Relaxed structures from a DFT study of the aqueous equilibrium [Co(C5H7O2)(H2O)4]⁺ + C5H7O2⁻ ⇌ [Co(C5H7O2)2(H2O)2] + 2 H2O; ligand, in any protonation state: acetylacetonate

They can include metastable forms and fragments. Learned potentials proposed many of the starting structures.

A dissolved species (10 C, 1 Co, 18 H and 6 O atoms, quartet), relaxed in B3LYP-D4 in a continuum of water:
35
pbc="F F F"
Co 0.548 -0.091 -0.238
C -3.063 1.048 -2.417
C -1.758 1.189 -1.67
O -1.304 0.127 -1.132
C -1.143 2.459 -1.609
C 0.034 2.783 -0.905
C 0.509 4.216 -0.898
O 0.752 1.955 -0.248
H -2.944 0.296 -3.214
H -3.835 0.667 -1.728
H -3.404 1.993 -2.857
H -1.649 3.275 -2.122
H 0.546 4.58 0.142
H -0.135 4.879 -1.489
H 1.538 4.26 -1.291
C -0.525 -0.87 3.903
C -0.138 -1.13 2.467
O -0.134 -0.112 1.697
C 0.171 -2.449 2.072
C 0.476 -2.882 0.766
C 0.707 -4.353 0.518
O 0.566 -2.124 -0.26
H -1.538 -0.435 3.932
H 0.16 -0.121 4.334
H -0.504 -1.778 4.519
H 0.124 -3.216 2.844
H 1.707 -4.495 0.078
H 0.623 -4.954 1.432
H -0.026 -4.714 -0.222
O 2.629 -0.179 0.536
O 1.335 -0.166 -2.315
H 1.081 0.624 -2.819
H 3.075 0.683 0.526
H 2.303 -0.197 -2.368
H 3.215 -0.771 0.038

A dissolved species (10 C, 1 Co, 14 H and 4 O atoms, quartet), relaxed in B3LYP-D4 in a continuum of water:
29
pbc="F F F"
Co 0.006 -0.004 0.013
C -1.09 3.364 2.356
C -1.204 2.065 1.606
O -0.121 1.648 1.055
C -2.446 1.402 1.553
C -2.726 0.187 0.897
C -4.12 -0.376 0.946
O -1.872 -0.509 0.236
H -0.327 3.26 3.145
H -0.737 4.15 1.667
H -2.041 3.674 2.806
H -3.276 1.879 2.072
H -4.505 -0.479 -0.081
H -4.086 -1.389 1.381
H -4.805 0.249 1.532
C 2.003 -0.216 -3.729
C 1.667 -0.486 -2.287
O 0.661 0.165 -1.824
C 2.445 -1.402 -1.554
C 2.268 -1.769 -0.206
C 3.203 -2.77 0.419
O 1.35 -1.313 0.569
H 2.2 0.861 -3.859
H 2.873 -0.79 -4.071
H 1.131 -0.463 -4.356
H 3.27 -1.877 -2.084
H 3.966 -3.126 -0.284
H 2.618 -3.627 0.792
H 3.694 -2.309 1.291

A dissolved species (10 C, 1 Co, 16 H and 5 O atoms, quartet), relaxed in B3LYP-D4 in a continuum of water:
32
pbc="F F F"
Co -0.177 0.192 0.225
C 3.388 -1.791 1.525
C 1.944 -1.565 1.157
O 1.677 -0.432 0.625
C 1.006 -2.59 1.398
C -0.358 -2.593 1.039
C -1.181 -3.83 1.29
O -0.977 -1.617 0.487
H 3.714 -0.997 2.218
H 4.01 -1.704 0.619
H 3.557 -2.771 1.988
H 1.389 -3.501 1.858
H -0.604 -4.631 1.768
H -1.585 -4.195 0.331
H -2.043 -3.569 1.925
C -0.394 1.112 -3.982
C -0.501 1.295 -2.491
O -0.151 0.293 -1.777
C -0.965 2.523 -1.976
C -1.122 2.843 -0.616
C -1.629 4.209 -0.232
O -0.868 2.054 0.365
H -0.705 2.004 -4.539
H -1.019 0.256 -4.287
H 0.647 0.861 -4.244
H -1.225 3.296 -2.699
H -1.833 4.843 -1.104
H -2.551 4.099 0.363
H -0.885 4.703 0.414
O -0.461 0.361 2.502
H -0.088 1.185 2.851
H -0.013 -0.343 2.997

A dissolved species (10 C, 1 Co, 16 H and 5 O atoms, quartet), relaxed in B3LYP-D4 in a continuum of water:
32
pbc="F F F"
Co -0.06 -0.337 -0.667
C 3.256 2.165 0.477
C 2.023 1.701 -0.255
O 1.594 0.536 0.067
C 1.438 2.547 -1.217
C 0.297 2.264 -1.994
C -0.184 3.284 -2.994
O -0.386 1.184 -1.926
H 3.053 2.173 1.561
H 3.584 3.163 0.162
H 4.072 1.442 0.308
H 1.92 3.51 -1.382
H -1.225 3.56 -2.758
H 0.437 4.188 -3.006
H -0.19 2.832 -4
C -3.608 -0.658 1.773
C -2.234 -1.01 1.266
O -1.802 -0.283 0.296
C -1.529 -2.068 1.854
C -0.239 -2.51 1.471
C 0.375 -3.68 2.2
O 0.457 -1.992 0.545
H -3.93 -1.306 2.598
H -3.614 0.392 2.11
H -4.332 -0.734 0.945
H -2.018 -2.599 2.67
H 0.591 -4.484 1.476
H -0.273 -4.073 2.994
H 1.339 -3.37 2.635
O 0.112 -1.768 -2.203
H 0.573 -2.587 -1.957
H 0.5 -1.483 -3.047

A dissolved species (10 C, 1 Co, 20 H and 7 O atoms, quartet), relaxed in B3LYP-D4 in a continuum of water:
38
pbc="F F F"
Co 0.269 -0.848 0.401
C -3.617 2.917 1.937
C -2.399 2.05 1.707
O -2.624 0.832 1.399
C -1.123 2.647 1.828
C 0.142 2.026 1.755
C 1.376 2.889 1.897
O 0.35 0.778 1.609
H -3.364 3.958 2.18
H -4.252 2.896 1.036
H -4.213 2.487 2.759
H -1.115 3.718 2.032
H 1.141 3.949 2.058
H 1.988 2.786 0.985
H 1.985 2.517 2.737
C 2.919 0.083 -2.916
C 1.943 -0.685 -2.059
O 1.708 -0.196 -0.905
C 1.372 -1.872 -2.569
C 0.505 -2.74 -1.879
C 0.044 -4.008 -2.554
O 0.067 -2.551 -0.691
H 2.544 1.11 -3.062
H 3.083 -0.386 -3.894
H 3.882 0.163 -2.385
H 1.666 -2.167 -3.575
H -1.058 -4.018 -2.592
H 0.445 -4.116 -3.569
H 0.353 -4.875 -1.946
O -1.319 -1.486 1.754
O -1.248 0.146 -0.837
O 1.706 -1.844 1.711
H -1.859 -0.651 1.759
H -1.898 -2.172 1.388
H -1.85 0.495 -0.134
H -0.884 0.927 -1.281
H 2.01 -2.689 1.342
H 1.327 -2.071 2.575

A dissolved species (10 C, 1 Co, 18 H and 6 O atoms, quartet), relaxed in B3LYP-D4 in a continuum of water:
35
pbc="F F F"
Co -0.906 0.705 0.415
C -0.041 2.492 -3.441
C 0.201 1.873 -2.086
O -0.819 1.788 -1.321
C 1.504 1.453 -1.75
C 1.921 0.944 -0.501
C 3.382 0.623 -0.295
O 1.156 0.735 0.498
H -0.821 1.919 -3.969
H -0.428 3.516 -3.307
H 0.866 2.528 -4.058
H 2.275 1.586 -2.509
H 3.767 1.209 0.556
H 3.992 0.83 -1.183
H 3.483 -0.442 -0.024
C -0.542 -2.047 3.738
C -0.663 -1.558 2.315
O -0.992 -0.331 2.173
C -0.426 -2.462 1.26
C -0.578 -2.201 -0.119
C -0.358 -3.325 -1.103
O -0.903 -1.075 -0.621
H -1.504 -1.899 4.255
H 0.207 -1.436 4.269
H -0.256 -3.105 3.799
H -0.15 -3.479 1.539
H -1.275 -3.471 -1.698
H -0.089 -4.27 -0.614
H 0.441 -3.038 -1.807
O -3.091 0.837 0.283
O -1.09 2.534 1.631
H -0.382 2.621 2.289
H -3.39 1.113 -0.598
H -3.461 1.497 0.891
H -1.03 3.339 1.093

A dissolved species (10 C, 1 Co, 16 H and 5 O atoms, quartet), relaxed in B3LYP-D4 in a continuum of water:
32
pbc="F F F"
Co 0.244 -0.254 0.04
C 0.727 2.736 -3.029
C 1.084 1.644 -2.054
O 0.122 1.195 -1.341
C 2.417 1.189 -1.983
C 2.902 0.181 -1.131
C 4.362 -0.185 -1.177
O 2.194 -0.481 -0.288
H 1.593 3.086 -3.605
H -0.046 2.363 -3.722
H 0.286 3.583 -2.48
H 3.137 1.663 -2.648
H 4.921 0.406 -1.914
H 4.805 -0.036 -0.178
H 4.46 -1.256 -1.416
C -2.127 0.936 3.401
C -1.716 0.237 2.131
O -0.614 0.631 1.612
C -2.552 -0.767 1.598
C -2.378 -1.46 0.382
C -3.436 -2.433 -0.067
O -1.379 -1.323 -0.408
H -2.212 2.018 3.208
H -3.079 0.562 3.799
H -1.337 0.804 4.159
H -3.46 -0.99 2.157
H -2.98 -3.428 -0.201
H -3.823 -2.12 -1.051
H -4.269 -2.507 0.644
O 0.69 -2.005 1.46
H -0.019 -2.149 2.107
H 1.483 -1.841 1.995

A dissolved species (10 C, 1 Co, 20 H and 7 O atoms, quartet), relaxed in B3LYP-D4 in a continuum of water:
38
pbc="F F F"
Co 0.109 1.49 1.116
C -1.134 -2.165 3.09
C -1.062 -1.089 2.035
O -0.469 -0.011 2.381
C -1.633 -1.333 0.771
C -1.706 -0.415 -0.299
C -2.395 -0.83 -1.575
O -1.231 0.767 -0.28
H -1.679 -3.055 2.751
H -0.109 -2.455 3.377
H -1.619 -1.76 3.992
H -2.092 -2.309 0.617
H -2.829 -1.837 -1.515
H -1.664 -0.799 -2.4
H -3.188 -0.103 -1.816
C 0.894 0.033 -4.077
C 1.193 0.377 -2.632
O 1.189 1.609 -2.336
C 1.459 -0.7 -1.744
C 1.738 -0.632 -0.37
C 2.122 -1.899 0.359
O 1.715 0.44 0.332
H 1.559 0.61 -4.74
H -0.14 0.342 -4.306
H 0.999 -1.038 -4.294
H 1.481 -1.693 -2.192
H 1.452 -2.046 1.22
H 2.089 -2.788 -0.285
H 3.143 -1.785 0.761
O 0.761 3.048 -0.2
O -1.464 2.756 1.942
O 1.38 2.398 2.623
H 0.068 3.673 -0.461
H 0.964 2.502 -1.02
H -1.309 3.713 1.886
H -2.32 2.609 1.51
H 1.427 1.88 3.443
H 2.302 2.499 2.337

A dissolved species with 12 outer waters (10 C, 1 Co, 42 H and 18 O atoms, quartet), relaxed in B3LYP-D4 in a continuum of water:
71
pbc="F F F"
Co 0.772 0.226 0.484
C 2.181 1.564 -3.387
C 2.26 1.063 -1.968
O 1.27 1.357 -1.205
C 3.393 0.339 -1.559
C 3.662 -0.08 -0.24
C 4.993 -0.702 0.087
O 2.841 0.042 0.732
H 1.239 1.217 -3.842
H 2.153 2.666 -3.385
H 3.029 1.229 -3.996
H 4.167 0.163 -2.305
H 5.472 -0.13 0.898
H 5.666 -0.744 -0.779
H 4.823 -1.723 0.469
C 1.326 -2.881 3.438
C 1.097 -2.26 2.084
O 0.567 -1.092 2.084
C 1.447 -2.985 0.93
C 1.199 -2.587 -0.399
C 1.495 -3.542 -1.525
O 0.718 -1.451 -0.731
H 0.366 -2.949 3.975
H 1.98 -2.22 4.03
H 1.776 -3.879 3.374
H 1.879 -3.973 1.078
H 0.56 -3.771 -2.062
H 1.948 -4.478 -1.175
H 2.169 -3.051 -2.246
O -1.314 0.586 0.138
O 0.67 1.857 1.895
H 1.557 1.995 2.303
H -1.562 0.77 -0.805
H -1.784 1.281 0.658
H 0.38 2.712 1.482
O -1.442 1.589 3.748
H -0.619 1.654 3.213
H -1.688 0.635 3.684
O -0.706 -1.166 -3.04
H -0.099 -1.254 -2.265
H -1.513 -1.65 -2.748
O -1.998 1.138 -2.438
H -1.488 1.976 -2.489
H -1.428 0.41 -2.799
O -0.368 3.314 -1.927
H 0.064 3.885 -2.579
H 0.298 2.604 -1.706
O 3.211 1.633 2.903
H 3.277 0.987 2.16
H 3.866 2.319 2.7
O -0.485 4.051 0.76
H -0.437 3.904 -0.213
H -1.364 3.694 1.01
O -4.501 0.123 -2.358
H -5.085 0.413 -3.074
H -3.661 0.636 -2.458
O -2.911 -1.575 0.748
H -2.274 -0.859 0.517
H -3.787 -1.128 0.667
O -1.877 -1.116 3.359
H -0.954 -1.132 3.015
H -2.403 -1.311 2.553
O -3.068 -2.305 -2.02
H -3.666 -1.563 -2.253
H -2.961 -2.205 -1.049
O -2.673 2.52 1.549
H -2.387 2.229 2.456
H -3.642 2.536 1.552
O -5.278 -0.206 0.26
H -5.064 0.003 -0.681
H -5.28 0.651 0.713
